Computed values

Co$_{2}$SrN$_{2}$ (I4/mcm) / MACE-MPA-0 (machine-learned potential) (remark: without LO-TO splitting) / maximum zone-center phonon frequency (no LO-TO splitting) 704 cm⁻¹
Cu$_{6}$TaTi$_{2}$ (P6/mmm) / PBEsol (remark: without LO-TO splitting) / maximum zone-center phonon frequency (no LO-TO splitting) 274 cm⁻¹
InRhZrMg (F$\bar{4}$3m) / PET-MAD-S 1.6 (machine-learned potential) (remark: without LO-TO splitting) / maximum zone-center phonon frequency (no LO-TO splitting) 280 cm⁻¹
CuAu$_{4}$ (I4/m) / EAM (force field) (remark: without LO-TO splitting) / maximum zone-center phonon frequency (no LO-TO splitting) 154 cm⁻¹
SnInScF$_{6}$ (P3) / r2SCAN+rVV10 (remark: doubtful; without LO-TO splitting) / maximum zone-center phonon frequency (no LO-TO splitting) 517 cm⁻¹
InZnRhSr (R3m) / PET-OMAD-S (machine-learned potential) (remark: without LO-TO splitting) / maximum zone-center phonon frequency (no LO-TO splitting) 204 cm⁻¹
Sn$_{4}$Ag$_{3}$ (C2/m) / PBEsol (remark: without LO-TO splitting) / maximum zone-center phonon frequency (no LO-TO splitting) 157 cm⁻¹
Sc2IrPt (P4/mmm) / MACE-MPA-0 (machine-learned potential) (remark: without LO-TO splitting) / maximum zone-center phonon frequency (no LO-TO splitting) 282 cm⁻¹
MoCuAl4 (P4/mmm) / PET-OMAD-S (machine-learned potential) (remark: without LO-TO splitting) / maximum zone-center phonon frequency (no LO-TO splitting) 339 cm⁻¹
RhV$_{2}$C (R3m) / MACE-MPA-0 (machine-learned potential) (remark: without LO-TO splitting) / maximum zone-center phonon frequency (no LO-TO splitting) 529 cm⁻¹
SnAuPd$_{4}$ (C2/m) / PBEsol (remark: without LO-TO splitting) / maximum zone-center phonon frequency (no LO-TO splitting) 204 cm⁻¹
Zr5GaSn2 (I4/mcm) / SevenNet-l3i5 (machine-learned potential) (remark: without LO-TO splitting) / maximum zone-center phonon frequency (no LO-TO splitting) 246 cm⁻¹
AlAgCo$_{2}$ (P3m1) / PBEsol (remark: without LO-TO splitting) / maximum zone-center phonon frequency (no LO-TO splitting) 325 cm⁻¹
BaCaCdAs2 (Cmc21) / PBEsol (remark: without LO-TO splitting) / maximum zone-center phonon frequency (no LO-TO splitting) 234 cm⁻¹
Sc$_{6}$SiSe$_{5}$ (C2/m) / SevenNet-l3i5 (machine-learned potential) (remark: without LO-TO splitting) / maximum zone-center phonon frequency (no LO-TO splitting) 369 cm⁻¹
NbHf$_{2}$Te$_{6}$ (C2/m) / rVV10 (remark: without LO-TO splitting) / maximum zone-center phonon frequency (no LO-TO splitting) 204 cm⁻¹